DFT results

compound; symmetry; system; method; remark; result
alpha-quartz silicon dioxide; P3₂21, #154; V_{O}–V_{O} center, charge -1, spin 1/2, about C2 symmetry, nucleus: O with 2 Si at 1.61 Å, 3.67 Å from the atom with the most spin, mean of 2 alike; PBEsol on HSE06 geometries; -; "a_iso(¹⁷O) -5.41 MHz; uniaxial hyperfine constant b of the oxygen-17 nucleus (A∥ = a + 2b) -0.63 MHz; e²qQ/h for ¹⁷O -5.30 MHz; integrated spin magnetization in the atom's Voronoi volume 0.016 electrons"
O interstitial in amorphous InGaZnO₄ (cooling rate 270 K/ps); -; -; HSE06 (relaxed in HSE06); "a learned potential made the glass; not checked against measurements, and a related check on crystals missed"; standard deviation over sites of the effective correlation energy U 0.46 eV